Computed values

When the saddle point for the gas-phase W(CH3)6 + Si2H6 → W(SiH3)(CH3)5 + SiH3CH3 silylation reaction (singlet path) is calculated with ωB97X-D3(BJ), the bond-forming Si···C distance is 2.22 Å and the Mayer bond index for the forming Si-C bond is 0.51.

We ran B3LYP-D4/C-PCM on the second TS of aqueous-phase Si-C cleavage by HF in the low-k OSG model cluster Si(OH)3-CH3 (4 further explicit waters, etchant at 1 mol/L, associative path; at this point: Si-C breaks and 4 H transfers) and found that its d(Si–C) for the bond to the leaving group is 2.073 Å and its magnitude of the imaginary frequency ν‡ is 1287 cm-1.

When the first transition state in the aqueous cleavage of the Si-C bond of Si(OH)2F-CH2SiH3 (a cluster model of SiC or SiCO) by water (helped by NH3) (3 further explicit waters, etchant at 1 mol/L, associative path; at this point: Si-O forms and H transfer) is calculated with B3LYP-D4/C-PCM, the d(Si–C) for the bond to the leaving group is 1.869 Å, the magnitude of the imaginary frequency ν‡ is 500 cm-1, the d(Si–O) of the forming bond is 2.116 Å and the entering group–reaction centre–leaving group angle is 88 °.

When the activated complex in the gas-phase protolytic reaction between Si(CH3)4 and CH3CH2OH that yields Si(CH3)3(OCH2CH3) and CH4 (singlet path) is calculated with ωB97X-D3(BJ), the breaking Si–C bond length is 2.28 Å, the MBO(Si–C) for the breaking bond is 0.66, the breaking H–O bond length is 1.08 Å, the MBO(H–O) for the breaking bond is 0.61, the bond-forming Si···O distance is 1.92 Å and the Mayer bond index for the forming Si-O bond is 0.56.

We ran B3LYP-D4/C-PCM on the intermediate in the aqueous cleavage of the Si-C bond of SiF3-C2H5 (a cluster model of a low-k film, as made or after a plasma) by water (3 further explicit waters, in pure water, associative path; at this point: adduct) and found that its d(Si–C) for the bond to the leaving group is 1.863 Å, its new-bond length d(Si–O) is 1.930 Å and its angle between the newly formed bond and the leaving-group bond is 94 °.

When the transition state of the gas-phase ligand exchange SiH(CH3)3 + GeH4 → SiH2(CH3)2 + GeH3CH3 (singlet path) is calculated with ωB97X-D3(BJ), the breaking Si–C bond length is 2.19 Å, the MBO(Si–C) for the breaking bond is 0.59, the breaking Ge–H bond length is 1.79 Å, the MBO(Ge–H) for the breaking bond is 0.37, the bond-forming Si···H distance is 1.68 Å and the Mayer bond index for the forming Si-H bond is 0.45.

We ran B3LYP-D4/C-PCM on the first transition state in the aqueous cleavage of the Si-C bond of SiF3-CH2CH2SiH3 (a cluster model of SiC or SiCO) by HF2⁻ (3 further explicit waters, etchant at 1 mol/L, associative path; at this point: Si-F forms) and found that its d(Si–C) for the bond to the leaving group is 1.845 Å, its magnitude of the imaginary frequency ν‡ is 125 cm-1, its d(Si–F) of the forming bond is 2.311 Å and its entering group–reaction centre–leaving group angle is 84 °.

When SiF3-C6H5 dissolved in water (before any attack on the bond shown by the dash) is calculated with B3LYP-D4/C-PCM, the d(Si–C) for the bond to the leaving group is 1.817 Å.

We ran B3LYP-D4/C-PCM on the intermediate in the aqueous cleavage of the Si-C bond of SiF3-CH2Si(OH)3 (a cluster model of SiC or SiCO) by acid hydrolysis with H3O⁺ (3 further explicit waters, etchant at 1 mol/L, associative path; at this point: adduct) and found that its d(Si–C) for the bond to the leaving group is 1.878 Å, its new-bond length d(Si–O) is 1.700 Å and its angle between the newly formed bond and the leaving-group bond is 127 °.

When the gas-phase protolysis SiH(CH3)2(NH2) + NH3 → SiH(CH3)(NH2)2 + CH4 is calculated with ωB97X-D3(BJ), the length of the first reactant's silicon–carbon bond undergoing reaction is 1.87 Å, the Mayer bond order of the reacting Si-C bond in the first reactant is 1.12, the Si Hirshfeld charge (first reactant) is 0.39 e, the r(H-N) for the reacting bond of reactant 2 is 1.01 Å and the MBO(H–N) for the reacting bond in the second reactant is 1.00.

We ran B3LYP-D4/C-PCM on the second transition state in the aqueous cleavage of the Si-C bond of Si(OH)3-CH2SiH3 (a cluster model of SiC or SiCO) by water (6 further explicit waters, in pure water, associative path; at this point: Si-C breaks and 2 H transfers) and found that its d(Si–C) for the bond to the leaving group is 2.826 Å and its magnitude of the imaginary frequency ν‡ is 260 cm-1.

We ran B3LYP-D4/C-PCM on the second transition state in the aqueous cleavage of the Si-C bond of Si(OH)3-CF3 (a cluster model of a low-k film, as made or after a plasma) by HF (3 further explicit waters, etchant at 1 mol/L, associative path; at this point: Si-C breaks and 3 H transfers) and found that its d(Si–C) for the bond to the leaving group is 2.929 Å and its magnitude of the imaginary frequency ν‡ is 156 cm-1.

We ran ωB97X-D3(BJ) on the transition state of the gas-phase reaction Hf(CH3)2Cp2 + Si(NH2)4 → Hf(CH3)2(NH2)Cp + Si(NH2)3(cyclo[CHCHCHCHCH]) (singlet path; second reactant: a molecular model of an amino group; surface modeled: silicon nitride) (remark: another of the model's groups binds in the highest saddle, which may lie too low) and found that its bond-forming Si···C distance is 2.36 Å and its Mayer bond index for the forming Si-C bond is 0.45.

We ran B3LYP-D4/C-PCM on the first transition state in the aqueous oxidation of the Si-C bond of Si(OSiH3)(OH)2-CH3 (a cluster model of a low-k organosilicate) by H2O2 with F⁻ (3 further explicit waters, etchant at 1 mol/L, its parts already together, multistep oxidation; at this point: Si-O forms and H transfer) and found that its d(Si–C) for the bond to the leaving group is 1.865 Å, its magnitude of the imaginary frequency ν‡ is 58 cm-1, its d(Si–O) of the forming bond is 2.060 Å and its entering group–reaction centre–leaving group angle is 84 °.

When the transition state of the gas-phase reaction Hf(CH3)2Cp2 + Si(OH)3(Si(OH)3) → Hf(Si(OH)3)(CH3)Cp2 + Si(OH)3(CH3) (singlet path, step 2 of 2; second reactant: a molecular model of an oxygen vacancy, which is an Si-Si bond; surface modeled: silica) is calculated with ωB97X-D3(BJ) (remark: another of the model's groups binds in the highest saddle, which may lie too low), the r_Si–C (bond formed during the reaction) is 1.88 Å and the bond order (Mayer) of the Si–C bond formed on going from reactants to products is 1.13.